At the ωB97M-V//PBE0-D3(BJ) level, the gas-phase reaction SiH3(NiPr2) → SiH3(NHiPr) + propene (remark: not checked against measurements) shows a reaction enthalpy at 298 K of 63.0 kJ mol⁻¹, a free energy change ΔG for the reaction at 298 K, 1 bar of 6 kJ mol⁻¹, a free energy change ΔG for the reaction at 500 K, 1 bar of -33 kJ mol⁻¹ and a free energy change ΔG for the reaction at 700 K, 1 bar of -72 kJ mol⁻¹. According to r²SCAN-D4//ωB97X-D3(BJ), the gas-phase reaction HCl + Si(OSiH3)3 → H + SiCl(OSiH3)3 (second reactant: a molecular model of an E′ centre, which is a threefold Si with an unpaired electron; surface modeled: silica) (remark: not checked against measurements) has an enthalpy of reaction at 298 K of -60.5 kJ mol⁻¹. At the ωB97M-V//PBE0-D3(BJ) level, the gas-phase reaction ZrCp2Et2 → ZrCp2HEt + C2H4 (remark: not checked against measurements) shows a reaction enthalpy at 298 K of 99.4 kJ mol⁻¹, a free energy change ΔG for the reaction at 298 K, 1 bar of 55 kJ mol⁻¹, a free energy change ΔG for the reaction at 500 K, 1 bar of 25 kJ mol⁻¹ and a free energy change ΔG for the reaction at 700 K, 1 bar of -5 kJ mol⁻¹. At the r²SCAN-D4//PBE0-D3(BJ) level, the gas-phase reaction SiF4 + H2S → SiF3(SH) + HF (remark: not checked against measurements) shows a reaction enthalpy at 298 K of 91.0 kJ mol⁻¹. According to ωB97M-V//PBE0-D3(BJ), the gas-phase reaction AlCl2(O2CH) → AlHCl2 + CO2 (remark: not checked against measurements) has a reaction enthalpy at 298 K of 175.6 kJ mol⁻¹, a free energy change ΔG for the reaction at 298 K, 1 bar of 129 kJ mol⁻¹, a free energy change ΔG for the reaction at 500 K, 1 bar of 98 kJ mol⁻¹ and a free energy change ΔG for the reaction at 700 K, 1 bar of 66 kJ mol⁻¹. According to CCSD(T)//ωB97X-D3(BJ), the vapor-phase oxidative addition (OA) step Co(CO)$_3$ + HCl → CoHCl(CO)$_3$ (remark: the same calculation in ωB97M-V missed its lab check on transition metals' reaction enthalpies; a large T1 diagnostic; the path may end in a higher isomer of the product) has an enthalpy of reaction at 298 K of -78.1 kJ mol⁻¹. At the r²SCAN+rVV10//PBE0-D3(BJ) level, the gas-phase reaction Al(iPr-amd)I2 → Al(CH3CH(CH3)NC(CH3)NCHCH3)I2 + CH3 (iPr-amd: N,N'-diisopropylacetamidinate) (remark: not checked against measurements) shows a reaction enthalpy at 298 K of 289.1 kJ mol⁻¹. At the PBE0-D3(BJ)//ωB97X-D3(BJ) level, the gas-phase insertion TaI5 + SiH2 → Ta(SiH2I)I4 (remark: the same calculation in ωB97M-V missed its lab check on transition metals' reaction enthalpies; the bond is only partly broken in the product) shows an enthalpy of reaction at 298 K of -246.1 kJ mol⁻¹.